Q: What does r2SCAN give for IrSbTe in P21/c?
A: The Te 5s electron count per atom (filled states) is 1.8, the occupied Te 5s band center relative to the valence band maximum is -12.47 eV, the Te 5p electron count per atom (filled states) is 4.1 and the occupied Te 5p band center relative to the valence band maximum is -4.27 eV.